{"formula": "Ir3 Mn1", "sg": "I4/mmm", "case": "neutral boron at an interstitial site (B_i), 32-atom cell, Ir-rich", "xc": "MACE-MPA-0 (machine-learned potential)", "defect formation enthalpy ΔHf [eV]": 0.69}